1. α-cristobalite SiO2(101) with 4.9 Q³ silanols/nm², surface O atom (bonded to H and Si, and to Hf of the adsorbate; level with the adsorbate-free surface's top heavy atom) beside the adsorbed product of the step Hf-O-H* + Ti(OMe)4 → Hf-O-Ti(OMe)3* + MeOH (earlier: HfCl4 binds at O-H and loses Cl as HCl, then H2O replaces the grafted group's Cl with OH, releasing HCl (three times)), adsorbed at a surface density of 0.61 × 10¹⁴ per cm²: HSE06 ΔSCF on r2SCAN+rVV10 geometries (remark: its lab check passed, but had no case like this; the product may have lower forms) O 1s XPS binding energy referred to the vacuum level of the surface before adsorption and calibrated to a single measured peak 539.40 eV, O 1s chemical shift referenced to the substrate's own O 1s line 1.45 eV